We ran GW (G0W0@HSE06) on Na2Se5 (C2/m, no. 12) ([001], [010] shear strain component = +1.5%) and found that its strong-absorption onset (α = 10 μm⁻¹) is 2.210 eV, its 589 nm reflectivity is 34.82 %, its 589 nm refractive index is 3.853, its extinction coefficient k at 589 nm is 0.305, its 193 nm refractive index is 1.486 and its extinction coefficient k at 193 nm is 1.521.
We ran PBEsol on PbZn3Te4 (R3m) and found that its average volume per atom is 32 Å³/atom.
When FePdS2 (P-6m2, no. 187) (at 4 GPa) is calculated with HISS, the calculated band gap is 0.0 eV.
We ran BLYP on SrPdPO6 (P312) and found that its enthalpy of formation is -1.7 eV/atom.
We ran PBEsol on Ba2SrWS6 (C2/m, no. 12) and found that its electron effective mass m* is 0.35 m₀.
We ran vdW-DF-cx on SrWF6 (Fm-3m, no. 225) (input cell with Fm-3m symmetry) and found that its relative energy E_rel (reference: P312 structure) is 53.00 meV/atom.
When a sheet of FeCoPI (+3% biaxial strain in its plane) is calculated with LDA (remark: doubtful), the strain energy is 18.45 meV/atom and the mean in-plane stress (σxx + σyy)/2 (negative in compression) is 2.775 N/m.
When C12H4N4S3 (Pna2_1, no. 33) (at 1.5 GPa) is calculated with MACE-MPA-0+D3(BJ) (machine-learned potential) (remark: without LO-TO splitting), the highest optical phonon frequency at Γ is 3147 1/cm.
We ran PBEsol on Hg7S3Te4 (R3m, no. 160) and found that its average volume per atom is 31 Å³/atom.
We ran PBEsol on La6C2InSb (Fm-3m, no. 225) and found that its average volume per atom is 27 Å³/atom.
When Al7P5As2 (R3m) is calculated with r2SCAN, the direction-averaged hole mass mh (harmonic mean) is 0.429 m₀.
We ran PBEsol on HfFe6Ge4Si2 (P6/mmm, no. 191) (remark: doubtful) and found that its lattice parameter a is 4.920 angstrom, its unit-cell parameter c is 7.872 angstrom, its calculated density is 8.656 g cm⁻³ and its average nearest-neighbour interatomic distance is 2.437 angstrom.
When Fe6SnSi (P4/mmm, no. 123) (+3.6% strain applied along the [110] axis) is calculated with PBEsol, the magnetic moment is 1.4 μB/atom.
When Sr4TiGeO8 (Cmmm, no. 65) is calculated with PBEsol (remark: doubtful), the electron effective mass m* is 1.55 m₀.
We ran RPA@r2SCAN on SrMoS3 (Pm-3m, no. 221) and found that its enthalpy of formation is -1.2 eV/atom.
We ran r2SCAN on MnCr2TiSe6 (R3, no. 146) and found that its lattice parameter a is 6.400 angstrom, its unit-cell parameter c is 17.48 angstrom, its calculated density is 5.468 g cm⁻³ and its average nearest-neighbour interatomic distance is 2.540 angstrom.